Calculated properties

According to DFT (r2SCAN), La4MgAl2 (R-3m) has a La 5d projected DOS at the Fermi level (states/eV per La atom) of 1.28, a La 4f projected DOS at the Fermi level (states/eV per La atom) of 0.084 and an Al 3p projected DOS at the Fermi level (states/eV per Al atom) of 0.40.
At the r2SCAN+rVV10 level, Tl2TcBrCl6 (P1) shows a Tc spin moment magnitude (with SOC) of 1.87 μ_B, a Br spin moment magnitude (with SOC) of 0.19 μ_B and a net spin moment with SOC of 2.00 μB per formula unit.
At the DFT (r2SCAN) level, intermetallic Nb2Fe3Pt (P6_3/mmc) shows a density of states at the Fermi level with spin-orbit coupling of 1.09 per eV per atom and a cohesive energy including spin-orbit coupling of 5.48 eV/atom.
At the DFT (r2SCAN) level, the cesium potassium magnesium fluoride CsKMgF4 (I4mm) shows an average Bader volume of Cs of 32.7 Å³, an average Bader volume of K of 20.3 Å³, an average Bader volume of Mg of 4.5 Å³ and an average Bader volume of F of 15.3 Å³.
At the DFT (r2SCAN) level, the calcium palladium nitride CaPdN (P4_2/mmc) shows a Pd 4d orbital occupancy per atom of 8.9, an occupied Pd 4d band centre relative to EF of -3.49 eV, a N 2p orbital occupancy per atom of 4.4 and an occupied N 2p band centre relative to EF of -3.83 eV.
At the hybrid DFT (HSE06) level, the barium nickel germanide BaNiGe (Pnma) shows a calculated electronic band gap of 0.00 eV.
At the DFT (r2SCAN) level, the silver palladium fluoride Ag2PdF4 (I4/mmm) shows a shortest Pd–F distance of 1.97 Å and a shortest Ag–F distance of 2.58 Å.
At the DFT (r2SCAN) level, intermetallic CoIr2 (I4/mmm) shows a net magnetization of 0.00 Bohr magnetons per atom.
At the DFT (r2SCAN) level, the nickel silicide Ni7Si (Fm-3m) shows a log-log slope of magnetic moment versus volume of 1.24 and a modulus of hydrostatic compression of 223 GPa.
According to r2SCAN+rVV10 shifted to the HSE06 gap, C12H8CuIN2 (P-1) has a refractive index at 589 nm in a direction 32° from the a axis of 1.84, a n at 589 nm along the indicatrix axis 34° from the crystallographic c axis of 2.31 and a principal refractive index at 589 nm (49° from b) of 2.35.
At the r2SCAN+rVV10 level, Mg2SnSe4 (Pnma) shows an electron effective mass along the c axis of 0.36 m_e, an electron m* (∥ b) of 0.46 m_e and a me* along a of 1.1 m_e.
According to r2SCAN+rVV10, the aluminum rhodium bromide Al2RhBr8 (C2/m) has a calculated direct band gap of 1.23 eV.